1. TaCd<sub>3</sub>Hg<sub>8</sub>Te<sub>8</sub>S<sub>4</sub> (No. 8): r2SCAN+rVV10 highest magnetic moment on any atom 0.69 Bohr magnetons, saturation magnetic polarisation J<sub>s</sub> 0.00 T, Fermi-level spin polarization magnitude 0.00 %, energy gain of the FM state over the most stable alternative spin configuration -30 meV per magnetic atom
2. Mn-Co-Ga compound MnCo<sub>4</sub>Ga<sub>3</sub> (No. 47): r2SCAN meta-GGA highest magnetic moment on any atom 3.34 Bohr magnetons, saturation magnetic polarisation J<sub>s</sub> 0.63 T, Fermi-level spin polarization magnitude 46 %, energy gain of the FM state over the most stable alternative spin configuration 9 meV per magnetic atom